Computed values

Formula	Space group	Case	Method	Remark	Result
CsInF₂Cl₂	P4/mmm, no. 123	-	PBEsol	without LO-TO splitting	top optical phonon 452 cm-1
plumbic chloride	C2/c, no. 15	pressurized to 4.5 GPa	N12	-	calculated band gap 1.35 eV
RbInC₂O₆	R3̄, no. 148	-	LDA	-	volume 13.5 Å³/atom
NiC₂N₂SeS	Cm, no. 8	uniaxial strain ∥ [010]: -1.5%	LDA	-	largest spin moment on one atom 1.232 μB
Cs₂RbAsF₆	Fm3̄m, no. 225	-	PET-MAD-S 1.6 (machine-learned potential)	without LO-TO splitting	top optical phonon 459 cm-1
CuTaSn	P6₃/mmc, no. 194	-	TM	doubtful: it includes the strain energy of another functional's geometry	energy of formation 0.02 eV/atom
Sr2RuTlO6	Fm-3m	-	SCAN+rVV10	not the ground state	volume 13.7 Å³/atom
Sn₂Si₂CGe₃	Amm2, no. 38	uniaxial strain ∥ [001]: -3%	HSE06	-	calculated band gap 0.00 eV